First-principles data

gaseous AlF2I
functional: HSE06-D3(BJ)//r2SCAN+rVV10
remark: only r2SCAN+rVV10 has a lab check's verdict
dimerisation energy (per dimer, negative if bound): -1.97 eV

gaseous InBr3
functional: HSE06-D3(BJ)//r2SCAN+rVV10
remark: only r2SCAN+rVV10 has a lab check's verdict
dimerisation energy (per dimer, negative if bound): -1.22 eV

gaseous GaF(NMe2)2
functional: RPBE//r2SCAN+rVV10
remark: only r2SCAN+rVV10 has a lab check's verdict
dimerisation energy (per dimer, negative if bound): -1.20 eV